Calculated properties

| compound | system | theory | remark | result |
|---|---|---|---|---|
| H transfer to the surface (SiHCl3* → SiCl3* + H*) on the Si-terminated CoSi2(111) slab with a preadsorbed Cl layer of 9.0 atoms nm⁻² | surface cell area 1.12 nm² | harmonic transition-state theory on rev-vdW-DF2 | this method missed its lab check on clean surfaces' barriers; the barrier may be too high, as the path starts above the reactants' lowest state; the surface itself rearranges; the layer rearranges into a higher form than its reference, and a lower one may exist; may include a further rebuilding of the surface; may be too fast, as any rise to the separated fragments isn't counted | log10 of the unblocked reaction probability per gas-surface encounter at 300 °C (no blocking by the layer) -25.3 |
| surface reaction ZnI2_ads → ZnI_ads + I_ads on single-crystal Mo(110) | - | harmonic transition-state theory on r²SCAN+rVV10//rev-vdW-DF2 | the same calculation in rev-vdW-DF2 missed its lab check on barriers; the barrier may be far too high, as the path may not begin at the reactant's lowest pose; the path may not begin at the reactant's pose; no saddle, as the path falls straight to the products | log10 of the reactive uptake coefficient per gas-surface collision at T = 300 °C 0.0 |
| reaction Ru(EtCp)(dmpd)* → Ru(dmpd)* + (EtCp)* on Ru(0001) precovered with 0.6 (EtCp) per nm² | 1.59 nm² cell, dmpd: 2,4-dimethylpentadienyl | harmonic transition-state theory on optB88-vdW//rev-vdW-DF2 | the same calculation in rev-vdW-DF2 missed its lab check on clean surfaces' barriers; any barrier to entering the layer is left out; DFT didn't follow the whole path; the saddle is mainly another motion than the bond's breaking; may be too fast, as any rise to the separated fragments isn't counted | log10 of the unblocked reaction probability per gas-surface encounter at 300 °C (no blocking by the layer) -2.1 |
| the reaction Rh(cod)(Cp)* → Rh(cyclo[CCHCHCHCH])(cod)* + H* on Rh(111) precovered with 10.2 H per nm² | 1.57 nm² cell, cod: 1,5-cyclooctadiene | harmonic transition-state theory on rev-vdW-DF2 | this method missed its lab check on clean surfaces' barriers; the barrier may be too high, as the path starts above the reactants' lowest state; any barrier to entering the layer is left out; may be too fast, as any rise to the separated fragments isn't counted | log10 of the unblocked reaction probability per gas-surface encounter at 300 °C (no blocking by the layer) 0.0 |
| the reaction AlH(CH3)2* → Al(CH3)2* + H* on Al-terminated θ-CuAl2(001) precovered with 2.2 acac per nm² | 1.83 nm² cell, acac: acetylacetonate | harmonic transition-state theory on optB88-vdW//rev-vdW-DF2 | the same calculation in rev-vdW-DF2 missed its lab check on clean surfaces' barriers; the layer has a lower arrangement that the search missed; the surface itself rearranges; counts from the reactant's rearranged layer | log10 of the unblocked reaction probability per gas-surface encounter at 300 °C (no blocking by the layer) 0.0 |
| the reaction RuO4* → RuO3* + O* on Al-terminated RuAl(100) precovered with 22.3 Ru per nm² | 1.07 nm² cell | harmonic transition-state theory on RPBE//rev-vdW-DF2 | the surface itself rearranges; the layer rearranges into a lower form than its reference; the layer is metastable; may be too fast, as any rise to the separated fragments isn't counted | log10 of the reactive uptake coefficient per gas-surface collision at T = 300 °C 0.0 |
| the reaction Rh(acac)3* → Rh(CH3C(O)CC(CH3)O)(acac)2* + H* on Al/Rh-terminated RhAl(110) | acac: acetylacetonate | harmonic transition-state theory on RPBE//rev-vdW-DF2 | - | log10 of the reactive uptake coefficient per gas-surface collision at T = 300 °C -28.8 |
| reaction HBr* → Br* + H* on Si-terminated C54-TiSi2(111) precovered with 8.8 Br per nm² | surface cell area 1.36 nm² | harmonic transition-state theory on RPBE//rev-vdW-DF2 | the layer has a lower arrangement that the search missed; the surface itself rearranges; the layer rearranges into a higher form than its reference, and a lower one may exist; the search may have missed a lower arrangement of the layer; may include a further rebuilding of the surface; the layer is metastable | log10 of the unblocked reaction probability per gas-surface encounter at 300 °C (no blocking by the layer) -13.3 |
| reaction Ir(MeCp)(cod)* → Ir(cod)* + (MeCp)* on Ir(111) precovered with 0.6 (MeCp) per nm² | 1.61 nm² cell, cod: 1,5-cyclooctadiene | harmonic transition-state theory on rev-vdW-DF2 | this method missed its lab check on clean surfaces' barriers; any barrier to entering the layer is left out; the saddle is mainly another motion than the bond's breaking; may be too fast, as any rise to the separated fragments isn't counted | log10 of the unblocked reaction probability per gas-surface encounter at 300 °C (no blocking by the layer) -3.2 |
| the reaction MoO2Cl2* → MoO2Cl* + Cl* on Si-terminated tetragonal MoSi2(112) precovered with 12.1 O per nm² | 1.24 nm² cell | harmonic transition-state theory on r²SCAN+rVV10//rev-vdW-DF2 | the same calculation in rev-vdW-DF2 missed its lab check on clean surfaces' barriers; the layer has a lower arrangement that the search missed; the saddle has no imaginary mode on a rigid slab; the surface itself rearranges; the layer rearranges into a higher form than its reference, and a lower one may exist; may include a further rebuilding of the surface; DFT didn't follow the whole path | log10 of the unblocked reaction probability per gas-surface encounter at 300 °C (no blocking by the layer) -9.6 |
| bond-breaking step that turns adsorbed AlI3 into adsorbed AlI2 plus iodine adatom on Al/Co-terminated CoAl(110) | - | harmonic transition-state theory on optB88-vdW//rev-vdW-DF2 | the same calculation in rev-vdW-DF2 missed its lab check on barriers; it probably has a faster way to split | log10 of the reactive uptake coefficient per gas-surface collision at T = 300 °C 0.0 |
| splitting of surface-bound SiH3N(CH3)2 into surface-bound SiH2N(CH3)2 and H on the Ni/Si-terminated (111) face of NiSi already carrying 1.7 CH2CHCH2 adsorbates per square nanometer | surface cell area 1.16 nm² | harmonic transition-state theory on RPBE//rev-vdW-DF2 | may be too fast, as any rise to the separated fragments isn't counted | log10 of the unblocked reaction probability per gas-surface encounter at 300 °C (no blocking by the layer) -9.4 |
| the reaction SiFI3* → SiFI2* + I* on Si-terminated TaSi2(10-12) | - | harmonic transition-state theory on RPBE//rev-vdW-DF2 | - | log10 of the reactive uptake coefficient per gas-surface collision at T = 300 °C -10.4 |